Simulation summary

Calculations on Ga-site Mn next to Ga-site B in GaN (charge -1, spin 5/2, about C1 symmetry, nucleus: Mn with 4 N at 2.07 to 2.12 Å, part of the defect and with the most spin) with PBEsol on HSE06 geometries (remark: not checked against measurements) yield a C_Q(⁵⁵Mn) of 10.9 MHz. With r2SCAN on HSE06 geometries, we obtain for interstitial Mn in Ge (at the measured lattice, charge +1, spin 2, about C3v symmetry, nucleus: Mn with 10 Ge at 2.46 to 2.89 Å, part of the defect and with the most spin) (remark: not checked against measurements) a C_Q(⁵⁵Mn) of -42.9 MHz. With DD-PBE0 on HSE06 geometries, we obtain for Al-site Mn in AlN (charge +2, spin 1, about C3v symmetry, nucleus: Mn with 4 N at 1.80 to 1.81 Å, part of the defect and with the most spin) (remark: not checked against measurements) a C_Q(⁵⁵Mn) of 2.40 MHz.